DFT results

compound, system, theory, remark, result
pristine TiN(100), "reaction triazole → C2H2N3* + H* (by N-H scission, on the surface's metal atoms; triazole = 1,2,4-triazole), 1.16 nm² cell", RPBE//r2SCAN+rVV10, r2SCAN+rVV10 missed its lab check on barriers, transition-state energy (relative to the separated reactants) 0.88 eV
a-SiO2 with a surface OH coverage of 4.1 per nm², "reaction O-H* + HfCl4 → O-HfCl3* + HCl at a full inhibitor layer of 1,2,4-triazole (bound by triazole + OH* → C2H2N3* + H2O; 3.4 per nm²), 1.45 nm² cell", HSE06-D3(BJ)//r2SCAN+rVV10, not checked against measurements; one patch of a glass that a learned potential made; the slab has a lower form, "transition-state energy (relative to the separated reactants) 1.00 eV; activation barrier (from the adsorbed state) 2.55 eV; shift of the transition-state energy by the inhibitor (inhibited less uninhibited surface, each at its best site) 1.73 eV; reaction energy (from the separated reactants to the adsorbed products) 0.54 eV; reaction energy (from the separated reactants to the separated products) 0.41 eV"
a-Al2O3 with a surface OH coverage of 7.2 per nm², "reaction Mo(CO)6 → Mo(CO)5* + CO at a full inhibitor layer of (dimethylamino)trimethylsilane (bound by SiMe3(NMe2) + H* → SiC3H9* + C2H7N; 2.7 per nm²), less one molecule per cell,, 1.11 nm² cell", optB88-vdW//r2SCAN+rVV10, not checked against measurements; one patch of a glass that a learned potential made; the slab has a lower form, transition-state energy (relative to the separated reactants) 0.39 eV; activation barrier (from the adsorbed state) 1.24 eV; reaction energy (from the separated reactants to the adsorbed products) -0.49 eV; reaction energy (from the separated reactants to the separated products) -0.11 eV
"amorphous SiOC (9 at.% C, no H, modeled as Si42C10O64)", "reaction Si-O + HF → Si-F + H-O of one molecule with one Si-O bond, at one 1.67 Å bond picked for a low transition state, with the attacked Si bonded to 4 O, and the leaving O to 2 Si at an angle of 133° to the bond", r2SCAN on r2SCAN+rVV10 geometries, "barely checked against measurements; the glass is a bond-switching model; probably about 0.2 eV too low, to judge by coupled cluster on molecules", transition-state energy (relative to the free gas and the empty glass) 0.18 eV; activation barrier (from the molecule's lowest state beside the bond) 0.61 eV
a-TiO2 with a surface OH coverage of 4.1 per nm², "reaction MoCl5 → MoCl4* + Cl* at a full inhibitor layer of aniline (bound by aniline + OH* → C6H6N* + H2O; 2.7 per nm²), less one molecule per cell,, 1.46 nm² cell", optB88-vdW//r2SCAN+rVV10, not checked against measurements; one patch of a glass that a learned potential made, "transition-state energy (relative to the separated reactants) -0.78 eV; activation barrier (from the adsorbed state) 1.04 eV; shift of the transition-state energy by the inhibitor (inhibited less uninhibited surface, each at its best site) 0.51 eV; reaction energy (from the separated reactants to the adsorbed products) -1.42 eV"
bare Ru(0001), "reaction HfCp(NMe2)3 → C11H22HfN3* + H* (by C-H scission; HfCp(NMe2)3 = (cyclopentadienyl)tris(dimethylamido)hafnium) at a full inhibitor layer of butanoic acid (bound by nPrCOOH → C4H7O2* + ½ H2; 6.3 per nm²), less one molecule per cell,, 1.57 nm² cell", rev-vdW-DF2//r2SCAN+rVV10, "not checked against measurements; from a constrained structure, not a true saddle", "transition-state energy (relative to the separated reactants) 4.98 eV; activation barrier (from the adsorbed state) 5.49 eV; shift of the transition-state energy by the inhibitor (inhibited less uninhibited surface, each at its best site) 7.31 eV"
amorphous HfO2 with 6.7 OH per nm², "reaction MoO2Cl2 → MoO2Cl* + Cl* at a full inhibitor layer of trimethoxy(propyl)silane (bound by Si(nPr)(OMe)3 + H* → SiC5H13O2* + CH4O; 2.5 per nm²), less one molecule per cell,, 1.19 nm² cell", optB88-vdW//r2SCAN+rVV10, "not checked against measurements; from a constrained structure, not a true saddle; one patch of a glass that a learned potential made", "transition-state energy (relative to the separated reactants) -1.12 eV; activation barrier (from the adsorbed state) 0.44 eV; shift of the transition-state energy by the inhibitor (inhibited less uninhibited surface, each at its best site) 0.39 eV"
Cu(111) (clean surface), "reaction HfCp(NMe2)3 → Hf(C5H5)(NMe2)2* + NMe2* (HfCp(NMe2)3 = (cyclopentadienyl)tris(dimethylamido)hafnium) at a full inhibitor layer of 3-hexyne (bound by hexyne → C6H9* + ½ H2; 2.7 per nm²), less one molecule per cell,, 1.48 nm² cell", optB88-vdW//r2SCAN+rVV10, "not checked against measurements; an unconfirmed saddle; the inhibitors move aside, over an unknown barrier", "transition-state energy (relative to the separated reactants) 0.97 eV; activation barrier (from the adsorbed state) 2.16 eV; shift of the transition-state energy by the inhibitor (inhibited less uninhibited surface, each at its best site) 1.37 eV"
bare Pt(111), "reaction [C2H4O]H* + HfCl4 → [C2H4O]HfCl3* + HCl at a full inhibitor layer of ethanol (bound by EtOH → C2H5O* + ½ H2; 4.2 per nm²), 1.67 nm² cell", optB88-vdW//r2SCAN+rVV10, "not checked against measurements; from a constrained structure, not a true saddle; the reference layer relaxed to a lower form", transition-state energy (relative to the separated reactants) -0.28 eV; activation barrier (from the adsorbed state) 1.15 eV
"bare NiSi(010), in the setting Pnma, whose b is the shortest axis", "reaction RuO4 → RuO3* + O*, 1.13 nm² cell", r2SCAN+rVV10, this method missed its lab check on barriers; a higher saddle may lie on the way; a structure isn't fully relaxed; other bonds change too; the slab has a lower form, transition-state energy (relative to the separated reactants) -8.03 eV; largest barrier from a minimum on the path itself 0.03 eV
a-Ta2O5 with a surface OH coverage of 4.7 per nm², "reaction [C4H12NSi]* + Ru(tmm)(CO)3 → [C4H12NSi]Ru(tmm)(CO)2* + CO (Ru(tmm)(CO)3 = tricarbonyl(trimethylenemethane)ruthenium) at a full inhibitor layer of bis(dimethylamino)dimethylsilane (bound by SiMe2(NMe2)2 + H* → SiC4H12N* + C2H7N; 3.1 per nm²), 1.27 nm² cell", HSE06-D3(BJ)//r2SCAN+rVV10, not checked against measurements; an unconfirmed saddle; one patch of a glass that a learned potential made; the slab has a lower form, transition-state energy (relative to the separated reactants) 1.49 eV; activation barrier (from the adsorbed state) 1.93 eV
Mo(110) (clean surface), "reaction Hf(NMe2)4 → C8H23HfN4* + H* (by C-H scission; Hf(NMe2)4 = tetrakis(dimethylamido)hafnium) at a full inhibitor layer of aniline (bound by aniline → C6H6N* + ½ H2; 2.6 per nm²), 1.54 nm² cell", rev-vdW-DF2//r2SCAN+rVV10, not checked against measurements, "transition-state energy (relative to the separated reactants) 0.94 eV; activation barrier (from the adsorbed state) 1.70 eV; shift of the transition-state energy by the inhibitor (inhibited less uninhibited surface, each at its best site) 3.76 eV"